- intermediate in the aqueous oxidation of the Si-H bond of Si(OSiH3)3-H (a cluster model of silicon's native oxide) by H2O2 with H3O⁺, 3 further explicit waters, etchant at 1 mol/L, its parts already together, multistep oxidation; at this point: adduct: ωB97M-V/SMD//B3LYP-D4 bond order (Wiberg) of the Si–H linkage to the departing fragment 0.83, partial charge on the central Si from IAO population analysis 1.61 e, q_IAO(leaving H) -0.19 e
- B-doped wurtzite Al0.75Sc0.25N with B on 8.33% of cation sites, (0001) film, +1% epitaxial strain, one Al32Sc12B4N48 SQS supercell: r2SCAN (remark: not checked against measurements) longitudinal wave velocity along the c axis at constant electric displacement 9.20 km/s
- Si–O bond scission in Si(OH)2F-OSi(OH)3, a molecular model of SiO2, via acidic hydrolysis with H3O⁺ in water, 3 extra explicit H2O, [etchant] = 1 M, associative alternative to the lowest pathway found: PBE0-D3(BJ)/SMD//B3LYP-D4 (remark: this method missed its lab check; probably too high, as the hydronium must stay beside the bond) ΔG‡(25 °C, largest rise from reactants or any earlier minimum) 80.1 kJ mol⁻¹
- amorphous SiO2 with 4.1×10¹⁴ OH/cm², reaction [C7H17NO2Si]H* + MoO2Cl2 → [C7H17NO2Si]MoO2Cl* + HCl at a full inhibitor layer of (3-aminopropyl)triethoxysilane (bound by APTES + H* → SiC7H18NO2* + C2H6O; 1.4 per nm²), 1.45 nm² supercell, gas pressure 10 Pa: transition-state theory on rev-vdW-DF2//r²SCAN+rVV10 (remark: not checked against measurements; one patch of a glass that a learned potential made; the slab has a lower form; with estimated vibrations) lg(r_net / s⁻¹) per site, competing pathways excluded, T = 250 °C -4.2, lg(r_net / s⁻¹) per site, competing pathways excluded, T = 400 °C -3.3, lg(r_net / s⁻¹) per site, competing pathways excluded, T = 550 °C -2.7